Simulation summary

Q: What does vdW-DF3-opt2 give for Sc3Au2Zn2Ge2 in No. 8?
A: The formation energy per atom is -0.65 eV atom⁻¹.

Task: estimate the r2SCAN result for In4B2P5Sb in P3m1.
Answer: density 4.714 g/cc, mean nearest-neighbor separation 2.313 angstrom, length of lattice vector a 3.941 angstrom, lattice constant c 19.84 angstrom and average first-shell bond length around the In site 2.537 angstrom

Task: estimate the r2SCAN result for HfTa4MoSi4 in No. 83.
Answer: mean atomic volume 15.7 Å³ per atom

Task: estimate the AM05 result for Mg2Si2SbPAs2 in C2 (remark: doubtful: it includes the strain energy of another functional's geometry).
Answer: formation energy per atom -0.23 eV atom⁻¹